Au$_2$BrI, 2D sheet | PBEsol (remark: doubtful) | electron affinity 2.99 eV
trigonal Ta$_2$NbSiC$_4$ (space group P3m1) | r²SCAN | lattice constant a 3.296 Å | lattice constant c 11.21 Å
rhombohedral KRuO$_3$ (10-11) surface (space group R-3m), t$_{film}$ = 8.9 Å | AM05 | work function 2.83 eV
orthorhombic TiIrSi (space group Pnma), neutral point defect $\mathrm{Ir_{Si}}$, simulation box of 24 atoms | r²SCAN | density of states within about 0.4 eV of the Fermi level 0.577 states/eV per atom